First-principles data

WC predicts that a Lu-on-Ta substitution (Lu$_{\mathrm{Ta}}$) in wolframite-type scandium tantalate (25% Lu substitution) has a net magnetic moment of the simulation cell (spin only) of 1.999 Bohr magnetons and a maximum spin magnetic moment on a single atom of 0.285 Bohr magnetons.
DFT (r2SCAN) predicts that a K-on-Sr substitution (K$_{\mathrm{Sr}}$) in Sr$_2$Ca$_3$LaTe$_6$ (C2/m) (sublattice concentration 1/6) has a ΔE$_{sub}$ of 0.65 eV.
DFT (PBEsol) predicts that an Au-on-Ni substitution (Au$_{\mathrm{Ni}}$) (next to 12 Ni) in Ru$_2$Ni$_3$Cu$_2$ (R$\bar{3}$m) (16.7% Au substitution) has a density of electronic states g(E) within roughly 0.4 eV on either side of the Fermi level of 1.175 states/eV per atom and a maximum spin magnetic moment on a single atom of 0.664 Bohr magnetons.
BEEF-vdW gives the CdVO$_3$ (100) surface (Pnma) (film thickness 14.3 Å) a theoretical E$_g$ of 0.15 eV.
PBEsol+D3 gives the Ga$_3$NP$_2$ (100) surface (I$\bar{4}$m2) (film thickness 3.6 Å) an E$_{vac}$ − E$_{CBM}$ of 3.95 eV.
LAK predicts that a neutral interstitial H atom (H$_{\mathrm{i}}$) in MgCdSSe (P3m1) (48-atom simulation cell, with respect to the elemental phases) (remark: doubtful: it includes the strain energy of another functional's geometry) has a formation enthalpy of 2.27 eV.
DFT (r2SCAN) predicts that the Zn$_2$GaPN$_4$ (100) surface (I$\bar{4}$) (film thickness 11.1 Å) has a theoretical E$_g$ of 1.08 eV.
DFT (r2SCAN) gives Ba$_4$N$_2$FBr (C2/m) a volume of 26.0 Å³ per atom.